Calculated properties

Task: estimate the PBE result for the (010) surface of Ca2AgZn [Amm2] (6.1 Å film) (remark: doubtful: it includes the strain energy of another functional's geometry).
Answer: surface energy σ 0.9 J/m2

Task: estimate the r2SCAN result for a neutral missing P atom in SrPd2AsP [I4mm] (25-atom host supercell).
Answer: DOS within ~0.4 eV of EF 0.415 states/eV per atom

Task: estimate the PBEsol result for a neutral missing W atom in W2Ni3Si [P63/mmc] (36-atom host supercell).
Answer: DOS within ~0.4 eV of EF 0.947 states/eV per atom

Task: estimate the MACE-MPA-0 (machine-learned potential) result for TaWGe2Si2 [Amm2].
Answer: bulk modulus 191 GPa

Task: estimate the PBE result for a neutral H vacancy in Li2PtH4 [I4/mmm] (28-atom cell).
Answer: net spin magnetisation per cell 1 μ_B and maximum site-projected spin moment 0.269 μ_B

Q: What does PBEsol give for the (1 0 0) facet of HfTiO4 [Pmn21] (3.9-Å-thick slab)?
A: The mean nearest-neighbor separation is 1.834 Å, the slab thickness between the outermost nuclei is 2.446 Å and the closest atom–atom distance is 1.805 Å.

Task: estimate the PBE result for a neutral missing Bi atom in TlBiS2 [R-3m] (biaxially strained by +1.5% in the (0001) plane, supercell of 28 atoms, pure-element chemical potentials).
Answer: E_form 3.3 eV

Q: What does HSE06@PBE give for the (0 0 1) facet of rutile-type SiO2 (6.7-Å-thick slab)?
A: The electron affinity is 4.0 eV.
In experiments on SiO2 (amorphous), the electron affinity is 0.9 eV (300 K, approximate).